Computed values

Calculations on a film with its surfaces parallel to the (110) planes of ordered Rb0.2K0.8F (about 11 Å thick ({321} on the underlying cubic axes), with Cs for the outermost K) with DFT-PBEsol yield an avg. NN distance rNN of 2.553 Å, a geometric thickness (center to center of the outermost atoms) of 10.52 Å and a nearest-neighbor distance between a substituted site and the rest of the film of 2.563 Å.
Calculations on a (10-10) slab of Cu1 Mg3 Y2 (P6_3/mmc, hexagonal) (10.2 Å film) with DFT (r2SCAN) yield an avg. NN distance rNN of 2.960 Å, a slab thickness d between the centres of the outermost atoms of 8.620 Å and a shortest interatomic distance of 2.729 Å.
With DFT (r2SCAN), we obtain for a (11-20) slab of In3 Pd2 (P-3m1, trigonal) (6.8 Å film) an avg. NN distance rNN of 2.736 Å, a slab thickness d between the centres of the outermost atoms of 4.842 Å and a shortest interatomic distance of 2.683 Å.
With hybrid DFT (HSE06), we obtain for the (001) surface of HfS2 (Fd-3m) (5.1 Å film) an avg. NN distance rNN of 2.422 Å, a slab thickness d between the centres of the outermost atoms of 2.895 Å and a shortest interatomic distance of 2.416 Å.
With DFT-PBEsol, we obtain for a film with its surfaces parallel to the (100) planes of Bi1 In1 Sn1 (about 9 Å thick, with Hg for the outermost In) an avg. NN distance rNN of 3.112 Å, a geometric thickness (center to center of the outermost atoms) of 6.871 Å and a nearest-neighbor distance between a substituted site and the rest of the film of 2.991 Å.
Calculations on a (001) film of MgYPd (about 13 Å thick (on the ordered crystal's own axes), with La for the outermost Y) with DFT-PBEsol yield an avg. NN distance rNN of 2.762 Å, a geometric thickness (center to center of the outermost atoms) of 11.69 Å and a nearest-neighbor distance between a substituted site and the rest of the film of 2.853 Å.
Calculations on a (001) slab of Mo8 Ta3 (C2/m, monoclinic) (11.9 Å film) with DFT (r2SCAN) yield an avg. NN distance rNN of 2.635 Å, a slab thickness d between the centres of the outermost atoms of 10.99 Å and a shortest interatomic distance of 2.531 Å.
Calculations on the (001) surface of LaPtGe2 (Cmcm) (6.6 Å film) with DFT (r2SCAN) yield an avg. NN distance rNN of 2.659 Å, a slab thickness d between the centres of the outermost atoms of 4.684 Å and a shortest interatomic distance of 2.449 Å.
With hybrid DFT (HSE06), we obtain for a (11-20) slab of ordered Hg0.25Zn0.75Se (P3m1, trigonal) (8.1 Å film) an avg. NN distance rNN of 2.438 Å, a slab thickness d between the centres of the outermost atoms of 6.999 Å and a shortest interatomic distance of 2.380 Å.
Calculations on a (110) slab of Ga1 In2 Sb3 (C2/m, monoclinic) (8.6 Å film) with DFT-PBEsol yield an avg. NN distance rNN of 2.879 Å, a slab thickness d between the centres of the outermost atoms of 8.048 Å and a shortest interatomic distance of 2.721 Å.
With hybrid DFT (HSE06), we obtain for a (010) slab of ordered In0.2Ga0.2Al0.6Sb (Cm, monoclinic) (4.4 Å film) an avg. NN distance rNN of 2.635 Å, a slab thickness d between the centres of the outermost atoms of 3.005 Å and a shortest interatomic distance of 2.607 Å.
Calculations on a (001) slab of In1 Sb1 (P4_2/mnm, tetragonal) (11.6 Å film) with DFT (r2SCAN) yield an avg. NN distance rNN of 2.807 Å, a slab thickness d between the centres of the outermost atoms of 9.790 Å and a shortest interatomic distance of 2.781 Å.
Calculations on the (100) surface of HfRhPtIn (I-4m2) (8.4 Å film) with DFT (r2SCAN) yield an avg. NN distance rNN of 2.736 Å, a slab thickness d between the centres of the outermost atoms of 7.032 Å and a shortest interatomic distance of 2.616 Å.
With DFT (r2SCAN), we obtain for a (10-10) slab of Au1 Cu1 Pd6 Sn4 (P-3m1, trigonal) (11.7 Å film) an avg. NN distance rNN of 2.659 Å, a slab thickness d between the centres of the outermost atoms of 10.77 Å and a shortest interatomic distance of 2.549 Å.
With DFT (r2SCAN), we obtain for the (110) surface of MgScCu2 (Fm-3m) (4.5 Å film) an avg. NN distance rNN of 2.584 Å, a slab thickness d between the centres of the outermost atoms of 2.533 Å and a shortest interatomic distance of 2.577 Å.
Calculations on a (010) slab of double perovskite Sr2InReO6 (8.6 Å film) with hybrid DFT (HSE06) yield an avg. NN distance rNN of 2.039 Å, a slab thickness d between the centres of the outermost atoms of 7.957 Å and a shortest interatomic distance of 1.776 Å.
With DFT-PBEsol, we obtain for a (11-20) film of MgCN2 (about 8 Å thick, with Ba for the outermost Mg) an avg. NN distance rNN of 1.505 Å, a geometric thickness (center to center of the outermost atoms) of 7.479 Å and a nearest-neighbor distance between a substituted site and the rest of the film of 2.603 Å.
With HSE06+D3, we obtain for a freestanding sheet of ordered Hf0.75Ti0.25S0.5Se1.5 (C2, monoclinic) (1 layer) an avg. NN distance rNN of 2.541 Å, a geometric thickness (center to center of the outermost atoms) of 3.193 Å, a unit-cell parameter a of 7.325 Å and a unit cell dimension b of 12.68 Å.
Calculations on a (0001) slab of Rh3 Ta1 (R-3m, rhombohedral) (11.0 Å film) with DFT (r2SCAN) yield an avg. NN distance rNN of 2.627 Å, a slab thickness d between the centres of the outermost atoms of 8.822 Å and a shortest interatomic distance of 2.595 Å.
Calculations on a (10-10) slab of Pd7 Rh2 (P-31m, trigonal) (12.3 Å film) with DFT (r2SCAN) yield an avg. NN distance rNN of 2.659 Å, a slab thickness d between the centres of the outermost atoms of 10.95 Å and a shortest interatomic distance of 2.509 Å.
Calculations on the (010) surface of Ca2AuGa (Amm2) (4.1 Å film) with DFT (r2SCAN) yield an avg. NN distance rNN of 2.754 Å, a slab thickness d between the centres of the outermost atoms of 3.083 Å and a shortest interatomic distance of 2.541 Å.
With DFT-PBEsol, we obtain for a film with its surfaces parallel to the (110) planes of Cu8 Sb1 (about 11 Å thick, with Mn for the outermost Cu) an avg. NN distance rNN of 2.540 Å, a geometric thickness (center to center of the outermost atoms) of 9.474 Å and a nearest-neighbor distance between a substituted site and the rest of the film of 2.572 Å.
With hybrid DFT (HSE06), we obtain for the (0001) surface of CdO (P63/mmc) (9.5 Å film) an avg. NN distance rNN of 2.227 Å, a slab thickness d between the centres of the outermost atoms of 7.138 Å and a shortest interatomic distance of 2.227 Å.
Calculations on a (110) slab of Cr1 Pt5 (P4/mmm, tetragonal) (5.7 Å film) with DFT-PBEsol (remark: doubtful) yield an avg. NN distance rNN of 2.652 Å, a slab thickness d between the centres of the outermost atoms of 3.814 Å and a shortest interatomic distance of 2.570 Å.